DFT results

According to HSE, P on Si's site with added H near the interface of SiO2 on the polar faces of 4H-SiC (3.2 Å into the 4H-SiC from interface 1, the Si face, (0001), of 4H-SiC against SiO2) (remark: one site in one model; not checked against measurements) has a binding energy (positive if bound) relative to interstitial H 7.0 Å into the 4H-SiC (Fermi level at mid-gap of 4H-SiC) of 0.15 eV and a binding energy (positive if bound) relative to interstitial H 7.0 Å into the 4H-SiC (Fermi level at the CBM of 4H-SiC) of 0.61 eV.